Simulation summary

| Compound | Symmetry | Case | Functional | Theoretical band gap [eV] |
|---|---|---|---|---|
| LaZrGa2Pb2 | Amm2 | - | DFT-PBE | 0.00 |
| TiNiSi2 | Pmn21 | +1.6% biaxial strain in the (001) plane, other dimensions held | DFT-PBE | 0.00 |